Computed values

We ran r2SCAN on cleavage along the (111) plane of purple gold [Fm-3m] (fluorite-type structure, cut between atomic planes 1.73 Å apart, with Al outermost on both sides) and found that its rigid separation energy (at a rigid opening of 1.05 Å) is 1.475 J/m², its rigid separation energy (at a rigid opening of 1.4 Å) is 1.860 J/m², its rigid separation energy (at a rigid opening of 1.9 Å) is 2.189 J/m², its rigid separation energy (at a rigid opening of 2.6 Å) is 2.398 J/m², its rigid separation energy (at a rigid opening of 3.6 Å) is 2.496 J/m² and its rigid separation energy (rigidly separated, far apart) is 2.525 J/m².
We ran optB88-vdW//rev-vdW-DF2 on the reaction CHNH* → HCN* + H* on N-terminated ε-TaN(10-11) (remark: not checked against measurements) and found that its reaction energy (each species adsorbed separately) is -0.46 eV.
We ran LAK on r2SCAN geometries on an O atom (bonded to 2 In and 2 Zn at 2.04 to 2.21 Å) in amorphous ternary oxide containing indium and zinc in a mole ratio of 1 to 3 (defect-free, quenched sample 2) (remark: such values missed their lab check; a learned potential made the glass; the sign means little, as η is near 1) and found that its quadrupole coupling C_Q of ¹⁷O is -2.66 MHz.
We ran r2SCAN+rVV10 on vacancy-compensated Ni-doped HfO2 (monoclinic, P21/c) with 6.25% Ni on cation sites and 3.12% vacancies on O sites (stress-free, one quasi-random Hf30Ni2O62 cell) (remark: not checked against measurements) and found that its shortest edge of the pseudocubic cell is 5.098 Å, its middle edge of the pseudocubic cell is 5.157 Å and its longest edge of the pseudocubic cell is 5.269 Å.
When PCl3 adsorbed on hydrogen-passivated Si0.5Ge0.5(100)-(2×1) surface with a single H on every dimer atom (1.22 nm² cell) is calculated with r2SCAN+rVV10 (remark: one random arrangement of the alloy), the shortest distance from the molecule's P to the surface's H is 2.79 Å.
We ran r2SCAN on H at an interstitial site paired with N replacing O in anatase titania [I41/amd] (charge 0, Cs symmetry, local vibrational mode: the highest of 2, mainly a stretch of N-H) and found that its harmonic wavenumber is 3366 cm-1, its harmonic wavenumber (D in place of the defect's H) is 2454 cm-1 and its harmonic wavenumber (¹⁵N in place of ¹⁴N at the defect's N) is 3359 cm-1.
We ran r2SCAN+rVV10 on P42/nmc-phase ZrO2 whose cation sites are 6.25% La and whose O sites are 1.56% vacant, the vacancies compensating the dopant (clamped to the polar phase's (001) plane at -3% biaxial strain, in its own lowest orientation, one quasi-random Zr30La2O63 cell) and found that its mean Bader charge of La is 2.14 e, its mean Bader charge of Zr is 2.69 e and its mean Bader charge of O is -1.35 e.
When N2 on clean W(110) (coverage 0.88 per nm², intact) is calculated with rev-vdW-DF2 (remark: the same calculation in r2SCAN+rVV10 missed its lab check), the adsorption energy (negative if bound) is -1.70 eV.
We ran r2SCAN+rVV10 on the etch step (*Si)GeBr3 + H2O(g) → *SiH + GeBr3(OH)(g) (H2O breaking the last Ge-Si back bond) on (111) surface of silicon with every outermost atom terminated by a single hydrogen atom (1.15 nm² cell) and found that its zero-point correction to the activation barrier (from the adsorbed state) is -0.09 eV, its zero-point correction to the transition-state energy (relative to the separated reactants) is -0.05 eV, its zero-point correction to the adsorption energy before reaction is 0.05 eV and its zero-point correction to the reaction energy (from the separated reactants to the separated products) is -0.03 eV.
We ran r2SCAN + Boltzmann transport with a constant mean free path on D022 TaNi3 [I4/mmm] (r2SCAN structure) (remark: this method missed its lab check) and found that its apparent carrier density from the size of the mean Hall coefficient at 295 K is 5.80 ×10²² cm⁻³ and its Hall mobility at 295 K per nm of mean free path is 0.805 cm²/(V s).
When the aqueous conversion of [Ti(NH3)(H2O)5]³⁺ (octahedral, doublet) to [Ti(NH3)(H2O)6]³⁺ (pentagonal bipyramidal, doublet) (balanced by liquid water) is calculated with PBE0-D3(BJ)/SMD//B3LYP-D4 with no outer waters (remark: not checked against measurements), the standard Gibbs energy change at 25 °C is 29.2 kJ/mol.
We ran RPBE//r2SCAN+rVV10 on the reaction HfCl2* + 2 F* → Hf vacancy + HfF2Cl2(g) at a top Hf atom (originally bonded to 6 F) on (100)-oriented HfF4 surface (1.52 nm² cell) (remark: not checked against measurements; a state may be metastable) and found that its desorption energy of the etch product is 0.27 eV.
When Sn on In's site next to a vacancy of In in bixbyite In2O3 [Ia-3] (charge -1, spin 1/2, on the In site with 6 O at a mean 2.18 Å and the In site with 6 O at a mean 2.19 Å, about C1 symmetry, nucleus: In with 6 O at 2.12 to 2.23 Å, 4.7 Å from the atom with the most spin) is calculated with DD-PBE0 on HSE06 geometries (remark: this charge is never the stable one), the net spin on the atom (in its Voronoi cell) is 0.000 electrons.
We ran rev-vdW-DF2//r2SCAN+rVV10 on NH3 on the hydroxylated (001) facet of monoclinic-phase HfO2 bearing 7.6 bridging OH nm⁻² (coverage 0.95 per nm², intact) (remark: not checked against measurements) and found that its adsorption energy (negative if bound) is -1.05 eV.
When Ge replacing Si paired with Al replacing Si in low quartz (silicon dioxide) (charge 0, spin 1/2, about C1 symmetry, nucleus: O with 1 Si at 1.60 Å and 1 Al at 1.71 Å, 2.63 Å from the atom with the most spin) is calculated with HSE06 (remark: HSE06, which gave the structure, may spread the hole too far; the sign means little, as η is near 1), the quadrupole coupling eQVzz/h of ¹⁷O is 3.12 MHz and the field-gradient asymmetry η is 0.97.
We ran r2SCAN+rVV10//rev-vdW-DF2 on the reaction Ti(CH3CH(CH3)O)(NH2)* → Ti(NH2)* + CH3CH(CH3)O* on N/Ti-terminated TiN(100) (remark: this method puts whole depositions too far uphill) and found that its reaction energy (each species adsorbed separately) is 1.72 eV.
We ran B2GP-PLYP-D3(BJ)//ωB97X-D3(BJ) on dissociative ionization of gaseous Al(O2CH) by electron impact yielding Al⁺ + O2CH + 2 e⁻ (remark: not checked against measurements) and found that its thermochemical threshold energy at 0 K is 11.37 eV.
When SiO adsorbed on Al-terminated γ-TiAl(110) is calculated with optB88-vdW//rev-vdW-DF2 (remark: the same calculation in rev-vdW-DF2 missed its lab check on binding energies; some starts fell apart, so it may be short-lived), the harmonic free energy of adsorption at 10 Pa (200 °C) is -1.78 eV, the harmonic free energy of adsorption at 10 Pa (300 °C) is -1.53 eV and the harmonic free energy of adsorption at 10 Pa (400 °C) is -1.28 eV.
When near-interface oxygen vacancy in a-HfO2/a-InGaZn4O7 (6.7 Å into the amorphous InGaZn4O7 from interface 1) is calculated with HSE06 (remark: one site in one model; shallow levels aren't counted; a lower structure may be missing), the stable charge across the gap of amorphous InGaZn4O7 is 2 e.
We ran r2SCAN+rVV10 + transition-state theory with a kT/h prefactor on a Si dangling bond (backed by three O) near the interface of SiO2 on Si(001) (model 3) (3.6 Å into the amorphous SiO2 from interface 2, total charge 0, reaction: Si-H + HF → Si-F + H2) (remark: one path at one site in one model; more than one step, with one saddle converged; not checked against measurements) and found that its log10 of the zero-point-corrected forward rate per second (at 125 °C) is -5.7, its log10 of the zero-point-corrected forward rate per second (at 400 °C) is 2.1, its log10 of the zero-point-corrected reverse rate per second (at 125 °C) is -20.1 and its log10 of the zero-point-corrected reverse rate per second (at 400 °C) is -6.4.
We ran CCSD(T)//ωB97X-D3(BJ) on dissociative electron attachment to gas-phase CoO(OH)2 yielding Co(OH)2⁻ + O (remark: not checked against measurements; some of this molecule's thresholds have a large triples correction; spin-contaminated) and found that its thermochemical threshold energy at 0 K is 1.29 eV.
We ran r2SCAN+rVV10 on a free-standing (101) slab of tetragonal (P42/nmc) HfO2 with 6 cation layers (indexed on a 3.6 × 3.6 × 5.2 Å cell, 1×2 cell, bare, doped with 1 Si for Hf per 89 Å² cell, dopants in the second cation layer) (remark: not checked against measurements) and found that its solution energy (taking up α-cristobalite and giving off monoclinic HfO2) is 0.533 eV per Si and its change on doping in the vacuum-level step (face near the dopants minus far face) is -0.01 eV.
We ran r2SCAN-D4//ωB97X-D3(BJ) on the gas-phase reaction H2O + Si(NH2)4 → NH3 + Si(OH)(NH2)3 (second reactant: a molecular model of an amino group; surface modeled: silicon nitride) (remark: not checked against measurements) and found that its activation enthalpy at 298 K (from separated reactants, singlet path) is 59.8 kJ/mol.
We ran LDA on r2SCAN+rVV10 geometries on a shorted capacitor of polar (Pca21) HfO2 (001) between Si-ended CoSi2(001) electrodes (8 cation planes thick, fluorite-type CoSi2 strained to fit the film, abrupt single-domain model, polarization counted from cubic fluorite) (remark: the same calculation in HSE06 missed its lab check; the electrode is strained by up to 5.6%) and found that its electron barrier (interface that the polarization points away from) is 1.50 eV, its electron barrier (interface that the polarization points toward) is 1.43 eV, its hole barrier (interface that the polarization points away from) is 2.78 eV and its hole barrier (interface that the polarization points toward) is 2.84 eV.
We ran binary-encounter-Bethe (BEB) theory on Hartree-Fock orbitals with an ωB97M-V threshold on gaseous Te(CF3)2 (name: bis(trifluoromethyl)tellurium) (remark: not checked against measurements) and found that its total electron-impact ionization cross section at 10 eV is 0.0738 Å², its total electron-impact ionization cross section at 12 eV is 0.508 Å², its total electron-impact ionization cross section at 15 eV is 1.27 Å², its total electron-impact ionization cross section at 20 eV is 2.59 Å², its total electron-impact ionization cross section at 30 eV is 5.98 Å² and its total electron-impact ionization cross section at 50 eV is 9.82 Å².
When a pseudomorphic monolayer of Cu on Co(0001) is calculated with RPBE (remark: the added element's arrangement is assumed), the d-band centre of top-layer Cu relative to the Fermi level is -2.39 eV.
We ran B3LYP-D4/C-PCM on the Ge-Si oxidation reaction of GeH(SiH3)2-SiH3 (a molecular model of SiGe) with aqueous peroxyacetic acid (3 further explicit waters, etchant at 1 mol/L, one-step oxidation) (remark: this method missed its lab check; ωB97M-V's barriers for Ge and SiGe are far above those from measured etch rates) and found that its Gibbs energy rise at 25 °C (between the two points that set ωB97M-V's barrier) is 103.6 kJ/mol.
When thermal ALD of RuAl on Al-terminated RuAl(100) from Ru(Me-amd)2(CO)2, then Al(CH3)2Cl, then H2 (doses: 10 Pa for 2 s then 100 Pa for 10 s then 100 Pa for 10 s, with 5 s purges, Me-amd: N,N'-dimethylacetamidinate) is calculated with a mean-field microkinetic model on r2SCAN+rVV10//rev-vdW-DF2 (worse than guessing on published processes) (remark: this model missed its lab check; depends on steps whose barriers are unknown; growth from the precursor alone may be false; the precursor already loosens a ligand as it lands; the model has no sink for the precursor's carbon, so any that stays limits growth; no growth of RuAl, with solid C favoured; that may be false, as this functional puts deposition too far uphill; not yet steady), the net Al growth per cycle (200 °C) is 0.028 atoms/nm² and the net Ru growth per cycle (200 °C) is 0.00 atoms/nm².
When the gas-phase electron-impact dissociative ionization N2H2 + e⁻ → H⁺ + N2H + 2e⁻ (parent molecule: diazene) is calculated with B2GP-PLYP-D3(BJ)//ωB97X-D3(BJ) (remark: this method's mean absolute error is over its lab check's limit), the thermochemical threshold energy at 0 K is 16.10 eV.
We ran RPA on r2SCAN's orbitals on an excess Cu atom in non-crystalline MgAl2O4 (charge +1, mean over cells) (remark: not checked against measurements; a learned potential made the glass; from 1 of 2 cells) and found that its change from r2SCAN in the barrier to migrate 10 Å from its lowest site is -0.06 eV.
When the gas-phase dissociative ionization e⁻ + Rh(CO)(NH3) → Rh(NH3) + CO⁺ + 2 e⁻ is calculated with B2GP-PLYP-D3(BJ)//ωB97X-D3(BJ) (remark: not checked against measurements), the thermochemical threshold energy at 0 K is 16.92 eV.
When the CHCHCHCHCCH* + O* → CHCCHCHCCH* + OH* step on the (111) surface of Mo is calculated with r2SCAN+rVV10//rev-vdW-DF2 (remark: the same calculation in rev-vdW-DF2 missed its lab check), the activation barrier from the separately adsorbed reactants is 1.35 eV.